DFT results

With ωB97X-D3(BJ), we obtain for the gas-phase ligand-exchange reaction SnCl4 + BBr3 → SnBrCl3 + BBr2Cl a bond length r(Sn–Cl) (reactant 1, reacting bond) of 2.28 Å, a Sn-Cl Mayer BO (reacting bond, reactant 1) of 1.04, a Hirshfeld charge q_Sn in reactant 1 of 0.56 e, a reacting B-Br bond distance in reactant 2 of 1.89 Å, a B-Br Mayer BO (reacting bond, reactant 2) of 1.38 and a boron partial charge in reactant 2 (Hirshfeld scheme) of 0.09 e.
Calculations on the gas-phase reaction Sn(CH3O)Cl + CH3OH → Sn(CH3O)2 + HCl with ωB97X-D3(BJ) yield a bond length r(Sn–Cl) (reactant 1, reacting bond) of 2.37 Å, a Sn-Cl Mayer BO (reacting bond, reactant 1) of 0.93, a Hirshfeld charge q_Sn in reactant 1 of 0.51 e, a reacting H-O bond distance in reactant 2 of 0.96 Å and a H-O Mayer BO (reacting bond, reactant 2) of 0.98.